Calculated properties

## AlGaSe3 [Cc]
r2SCAN results
formation enthalpy: -0.84 eV/atom